Computed values

| Crystal | Space group | System | Functional | Remark | Result |
|---|---|---|---|---|---|
| orthorhombic MgTiN2 | Pnma | holes | HSE06 with spin–orbit coupling | - | S (900 K, doping 1e+18 cm⁻³) 542 μV/K; S (900 K, doping 1e+19 cm⁻³) 345 μV/K; S (900 K, doping 1e+20 cm⁻³) 163 μV/K |
| half-Heusler ErNiSb | F-43m | electrons | HSE06 | - | S (900 K, doping 1e+18 cm⁻³) 40 μV/K; S (900 K, doping 1e+19 cm⁻³) -97 μV/K; S (900 K, doping 1e+20 cm⁻³) -290 μV/K; S (900 K, doping 1e+21 cm⁻³) -124 μV/K |
| rutile PtO2 | - | electron carriers | r²SCAN with spin–orbit coupling | The undoped crystal's own electrons and holes change the coefficient by 10 μV/K or more up to 10²¹ per cm³ at 300 K, up to 10²¹ at 600 K and up to 10²¹ at 900 K, and the second set's often at heavier doping and lower temperature too. Those values hang on the overlap, and on giving electrons and holes the same relaxation time. r2SCAN can close a real gap. HSE06 gives these bands a gap of 0.74 eV | S (900 K, doping 1e+18 cm⁻³) -56 μV/K; S (900 K, doping 1e+19 cm⁻³) -56 μV/K; S (900 K, doping 1e+20 cm⁻³) -59 μV/K; S (900 K, doping 1e+21 cm⁻³) -77 μV/K |
| CuAu-ordered In0.5Al0.5As | - | holes | r²SCAN with spin–orbit coupling | - | S (900 K, doping 1e+18 cm⁻³) 641 μV/K; S (900 K, doping 1e+19 cm⁻³) 445 μV/K; S (900 K, doping 1e+20 cm⁻³) 262 μV/K; S (900 K, doping 1e+21 cm⁻³) 121 μV/K |
| sodalite-type Sr4Al6O12Te | - | electron carriers | r²SCAN with spin–orbit coupling | - | S (900 K, doping 1e+18 cm⁻³) -514 μV/K; S (900 K, doping 1e+19 cm⁻³) -318 μV/K; S (900 K, doping 1e+20 cm⁻³) -140 μV/K |
| Ag2CdSiTe3Se | Cm | holes | r²SCAN with spin–orbit coupling | The undoped crystal's own electrons and holes change the coefficient by 10 μV/K or more up to 10¹⁸ per cm³ at 600 K and up to 10¹⁹ at 900 K, and the second set's often at heavier doping and lower temperature too. Those values hang on the gap, and on giving electrons and holes the same relaxation time. r2SCAN usually makes a gap too narrow. HSE06 gives these bands a gap of 1.01 eV | S (900 K, doping 1e+18 cm⁻³) 24 μV/K; S (900 K, doping 1e+19 cm⁻³) 460 μV/K; S (900 K, doping 1e+20 cm⁻³) 296 μV/K; S (900 K, doping 1e+21 cm⁻³) 129 μV/K |
| B2 RbBr | - | electron carriers | HSE06 with spin–orbit coupling | - | S (900 K, doping 1e+18 cm⁻³) -489 μV/K; S (900 K, doping 1e+19 cm⁻³) -294 μV/K; S (900 K, doping 1e+20 cm⁻³) -121 μV/K |
| monoclinic AgHg2InS4 | Cm | electron carriers | r²SCAN with spin–orbit coupling | The undoped crystal's own electrons and holes change the coefficient by 10 μV/K or more up to 10¹⁸ per cm³ at 300 K, up to 10¹⁹ at 600 K and up to 10¹⁹ at 900 K, and the second set's often at heavier doping and lower temperature too. Those values hang on the gap, and on giving electrons and holes the same relaxation time. r2SCAN usually makes a gap too narrow. HSE06 gives these bands a gap of 0.68 eV | S (900 K, doping 1e+18 cm⁻³) -78 μV/K; S (900 K, doping 1e+19 cm⁻³) -94 μV/K |
| tetragonal Ca5Si3 | I4/mcm | holes | r²SCAN with spin–orbit coupling | The undoped crystal's own electrons and holes change the coefficient by 10 μV/K or more up to 10²¹ per cm³ at 300 K, up to 10²¹ at 600 K and up to 10²¹ at 900 K, and the second set's often at heavier doping and lower temperature too. Those values, of which some even have their sign reversed, hang on the overlap, and on giving electrons and holes the same relaxation time. r2SCAN can close a real gap. HSE06 gives these bands no gap | S (900 K, doping 1e+18 cm⁻³) -33 μV/K; S (900 K, doping 1e+19 cm⁻³) -32 μV/K; S (900 K, doping 1e+20 cm⁻³) -27 μV/K; S (900 K, doping 1e+21 cm⁻³) 20 μV/K |
| cubic NaClO3 | - | electron carriers | r²SCAN with spin–orbit coupling | The electrons are so heavy that they may hop rather than move in bands, which the calculation assumes | S (900 K, doping 1e+18 cm⁻³) -887 μV/K; S (900 K, doping 1e+19 cm⁻³) -688 μV/K; S (900 K, doping 1e+20 cm⁻³) -490 μV/K; S (900 K, doping 1e+21 cm⁻³) -291 μV/K |
| rhombohedral Mg2AlSbO6 | R3 | electron carriers | HSE06 with spin–orbit coupling | - | S (900 K, doping 1e+18 cm⁻³) -524 μV/K; S (900 K, doping 1e+19 cm⁻³) -327 μV/K; S (900 K, doping 1e+20 cm⁻³) -148 μV/K |
| tetragonal MgAu2O4 | I4_1/a | holes | r²SCAN with spin–orbit coupling | - | S (900 K, doping 1e+18 cm⁻³) 803 μV/K; S (900 K, doping 1e+19 cm⁻³) 604 μV/K; S (900 K, doping 1e+20 cm⁻³) 406 μV/K; S (900 K, doping 1e+21 cm⁻³) 204 μV/K |
| monoclinic HfO2 | P2_1/c | electron carriers | r²SCAN with spin–orbit coupling | - | S (900 K, doping 1e+18 cm⁻³) -739 μV/K; S (900 K, doping 1e+19 cm⁻³) -540 μV/K; S (900 K, doping 1e+20 cm⁻³) -344 μV/K; S (900 K, doping 1e+21 cm⁻³) -164 μV/K |
| tetragonal ordered Sn0.8Ge0.2Te | I4 | electron carriers | HSE06 with spin–orbit coupling | - | S (900 K, doping 1e+18 cm⁻³) 50 μV/K; S (900 K, doping 1e+19 cm⁻³) -165 μV/K; S (900 K, doping 1e+20 cm⁻³) -243 μV/K; S (900 K, doping 1e+21 cm⁻³) -133 μV/K |
| orthorhombic TaO(PO4) | Pnma | electron carriers | HSE06 with spin–orbit coupling | - | S (900 K, doping 1e+18 cm⁻³) -732 μV/K; S (900 K, doping 1e+19 cm⁻³) -533 μV/K; S (900 K, doping 1e+20 cm⁻³) -334 μV/K; S (900 K, doping 1e+21 cm⁻³) -128 μV/K |
| orthorhombic SiAsSe | Pnna | holes | r²SCAN with spin–orbit coupling | - | S (900 K, doping 1e+18 cm⁻³) 765 μV/K; S (900 K, doping 1e+19 cm⁻³) 567 μV/K; S (900 K, doping 1e+20 cm⁻³) 368 μV/K; S (900 K, doping 1e+21 cm⁻³) 172 μV/K |
| BaSr2(AsO4)2 | R-3m | electrons | r²SCAN with spin–orbit coupling | - | S (900 K, doping 1e+18 cm⁻³) -528 μV/K; S (900 K, doping 1e+19 cm⁻³) -331 μV/K; S (900 K, doping 1e+20 cm⁻³) -151 μV/K |
| Ca3Cu2Zn2As4 | P-3m1 | holes | r²SCAN with spin–orbit coupling | The undoped crystal's own electrons and holes change the coefficient by 10 μV/K or more up to 10¹⁸ per cm³ at 300 K, up to 10¹⁹ at 600 K and up to 10²⁰ at 900 K, and the second set's often at heavier doping and lower temperature too. Those values hang on the gap, and on giving electrons and holes the same relaxation time. r2SCAN usually makes a gap too narrow. HSE06 gives these bands a gap of 0.61 eV | S (900 K, doping 1e+18 cm⁻³) 32 μV/K; S (900 K, doping 1e+19 cm⁻³) 75 μV/K; S (900 K, doping 1e+20 cm⁻³) 140 μV/K |
| orthorhombic PtGeSe | Pca2_1 | electron carriers | r²SCAN with spin–orbit coupling | The undoped crystal's own electrons and holes change the coefficient by 10 μV/K or more up to 10¹⁸ per cm³ at 600 K and up to 10¹⁹ at 900 K, and the second set's often at heavier doping and lower temperature too. Those values hang on the gap, and on giving electrons and holes the same relaxation time. r2SCAN usually makes a gap too narrow. HSE06 gives these bands a gap of 0.86 eV | S (900 K, doping 1e+18 cm⁻³) -200 μV/K; S (900 K, doping 1e+19 cm⁻³) -349 μV/K; S (900 K, doping 1e+20 cm⁻³) -204 μV/K; S (900 K, doping 1e+21 cm⁻³) -96 μV/K |
| rhombohedral SrHgO2 | R-3m | electron carriers | HSE06 with spin–orbit coupling | - | S (900 K, doping 1e+18 cm⁻³) -757 μV/K; S (900 K, doping 1e+19 cm⁻³) -559 μV/K; S (900 K, doping 1e+20 cm⁻³) -362 μV/K; S (900 K, doping 1e+21 cm⁻³) -174 μV/K |
| orthorhombic Sr2MgSbAs | Cmc2_1 | electron carriers | r²SCAN with spin–orbit coupling | - | S (900 K, doping 1e+18 cm⁻³) -579 μV/K; S (900 K, doping 1e+19 cm⁻³) -386 μV/K; S (900 K, doping 1e+20 cm⁻³) -206 μV/K; S (900 K, doping 1e+21 cm⁻³) -90 μV/K |
| tetragonal Sr2CaBN3 | P4/mmm | electron carriers | HSE06 with spin–orbit coupling | - | S (900 K, doping 1e+18 cm⁻³) -507 μV/K; S (900 K, doping 1e+19 cm⁻³) -311 μV/K; S (900 K, doping 1e+20 cm⁻³) -138 μV/K |
| orthorhombic Sr4AsNTe | Cmcm | electron carriers | r²SCAN with spin–orbit coupling | The undoped crystal's own electrons and holes change the coefficient by 10 μV/K or more up to 10¹⁸ per cm³ at 900 K, and the second set's often at heavier doping and lower temperature too. Those values hang on the gap, and on giving electrons and holes the same relaxation time. r2SCAN usually makes a gap too narrow. HSE06 gives these bands a gap of 1.13 eV | S (900 K, doping 1e+18 cm⁻³) -274 μV/K; S (900 K, doping 1e+19 cm⁻³) -315 μV/K; S (900 K, doping 1e+20 cm⁻³) -146 μV/K |
| usovite (Ba2CaMgAl2F14) | - | holes | r²SCAN with spin–orbit coupling | The holes are so heavy that they may hop rather than move in bands, which the calculation assumes | S (900 K, doping 1e+18 cm⁻³) 836 μV/K; S (900 K, doping 1e+19 cm⁻³) 638 μV/K; S (900 K, doping 1e+20 cm⁻³) 439 μV/K; S (900 K, doping 1e+21 cm⁻³) 239 μV/K |
| AuAlTe2 | Ibam | holes | r²SCAN with spin–orbit coupling | - | S (900 K, doping 1e+18 cm⁻³) 557 μV/K; S (900 K, doping 1e+19 cm⁻³) 366 μV/K; S (900 K, doping 1e+20 cm⁻³) 187 μV/K; S (900 K, doping 1e+21 cm⁻³) 76 μV/K |
| orthorhombic ZnAlON | Pca2_1 | holes | r²SCAN with spin–orbit coupling | - | S (900 K, doping 1e+18 cm⁻³) 786 μV/K; S (900 K, doping 1e+19 cm⁻³) 588 μV/K; S (900 K, doping 1e+20 cm⁻³) 390 μV/K; S (900 K, doping 1e+21 cm⁻³) 192 μV/K |
| trigonal Ba3SeS2 | P-3m1 | holes | HSE06 with spin–orbit coupling | - | S (900 K, doping 1e+18 cm⁻³) 752 μV/K; S (900 K, doping 1e+19 cm⁻³) 554 μV/K; S (900 K, doping 1e+20 cm⁻³) 358 μV/K; S (900 K, doping 1e+21 cm⁻³) 179 μV/K |
| monoclinic AgCdInS3 | Cm | holes | HSE06 with spin–orbit coupling | - | S (900 K, doping 1e+18 cm⁻³) 678 μV/K; S (900 K, doping 1e+19 cm⁻³) 483 μV/K; S (900 K, doping 1e+20 cm⁻³) 285 μV/K; S (900 K, doping 1e+21 cm⁻³) 101 μV/K |
| tetragonal LiNbWO6 | P-42_1m | electron carriers | r²SCAN with spin–orbit coupling | - | S (900 K, doping 1e+18 cm⁻³) -844 μV/K; S (900 K, doping 1e+19 cm⁻³) -645 μV/K; S (900 K, doping 1e+20 cm⁻³) -447 μV/K; S (900 K, doping 1e+21 cm⁻³) -249 μV/K |
| monoclinic MgZn3W4O16 | P2 | holes | r²SCAN with spin–orbit coupling | - | S (900 K, doping 1e+18 cm⁻³) 834 μV/K; S (900 K, doping 1e+19 cm⁻³) 636 μV/K; S (900 K, doping 1e+20 cm⁻³) 438 μV/K; S (900 K, doping 1e+21 cm⁻³) 240 μV/K |
| elpasolite Cs2NaYBr6 | Fm-3m | electrons | r²SCAN with spin–orbit coupling | - | S (900 K, doping 1e+18 cm⁻³) -789 μV/K; S (900 K, doping 1e+19 cm⁻³) -591 μV/K; S (900 K, doping 1e+20 cm⁻³) -392 μV/K; S (900 K, doping 1e+21 cm⁻³) -196 μV/K |
| CaIr2P2 | P3221 | electrons | HSE06 with spin–orbit coupling | - | S (900 K, doping 1e+18 cm⁻³) -86 μV/K; S (900 K, doping 1e+19 cm⁻³) -205 μV/K; S (900 K, doping 1e+20 cm⁻³) -330 μV/K; S (900 K, doping 1e+21 cm⁻³) -157 μV/K |